Computed values

Calculations on Zn2Mg4S3Se3 (P3m1) (on the lattice of Cd4Zn2S3Se3) with CAM-B3LYP yield a theoretical band gap of 5.62 eV.
With r2SCAN, we obtain for BaLi4As2 (R-3m) a theoretical smallest direct gap of 1.585 eV.
With HSE06, we obtain for AuAg2Na3F6 (C2/m) (+1.6% biaxial strain in the (001) plane) a theoretical band gap of 3.48 eV.
Calculations on Zn4S2SeTe (Cm) (on the lattice of Sn4S2SeTe) with M11 yield a theoretical smallest direct gap of 6.659 eV.